DFT-r2SCAN gives Sn3Si2 [Cm] a cell length a of 7.469 angstrom, a lattice constant b of 4.354 angstrom, a length of lattice vector c of 17.81 angstrom, a ρ_calc of 4.772 g/cm³, an average distance from each atom to its closest neighbor of 2.571 angstrom and an average distance between Si and its 4 nearest neighbours of 2.593 angstrom. rev-vdW-DF2 predicts that a sheet of GeBi2S2Te2 [R3m] (1 layer) (remark: doubtful: the gap is so narrow that the bands may be crossed or inverted) has a calculated bandgap of 0.10 eV. DFT-HSE06 gives neutral Sc_La in rhombohedral AlScLa2O6 [R-3] (30-atom cell) a calculated largest gap near EF of 5.846 eV and a calculated ε(lowest unoccupied) − ε(highest occupied) of 5.846 eV. DFT-PBE predicts that the (10-10) surface of Zr2VN3 [P-3m1] (8.1 Å film) (remark: doubtful: it includes the strain energy of another functional's geometry) has a γ_surf of 2.38 J m⁻². SevenNet-l3i5 (machine-learned potential) predicts that Bi2Sb4Te5Se [P3m1] (remark: doubtful: it includes the strain energy of another functional's geometry) has an E_f of -0.15 eV/atom. r2SCAN+D3(BJ) gives neutral V_O (site 1 of 6) in alpha-Bi2SeO5 [Aem2] (32-atom cell, from the pure elements) a formation enthalpy of 2.60 eV. DFT-PBE predicts that monoclinic Ga3Al3As4Sb2(010) [Cm] (18.8 Å film) has an electron affinity of 4.05 eV. DFT-PBEsol gives Ga substituting for Si in Ni2SiO4 [Fd-3m] (1 in 4) a cell length a of 8.061 angstrom, a ⟨dNN⟩ (dopant site, 4-fold coordination) of 1.869 angstrom and a change in cell volume per atom of 1.502 %. PET-MAD-S 1.6 (machine-learned potential) predicts that tetragonal SnNi2Sc2(100) [P4/mbm] (10.5 Å film) has a γ_surf of 1.62 J m⁻². DFT-PBE predicts that Bi substituting for Sn in rock-salt SnSe [Fm-3m] (1 in 16) has a cell length a of 6.062 angstrom, a ⟨dNN⟩ (dopant site, 6-fold coordination) of 3.019 angstrom and a change in cell volume per atom of 1.423 %. PBEsol0 gives neutral V_P (site 2 of 5) in trigonal Al6P5As [P3m1] (36-atom cell) a calculated ε(lowest unoccupied) − ε(highest occupied) of 0.000 eV and a maximum site-projected spin moment of 0.068 μ_B. DFT-r2SCAN gives MoPt2-type Pt2V(001) (12.6 Å film) a density of states within about 0.2 eV of the Fermi energy of 1.117 states/eV per atom.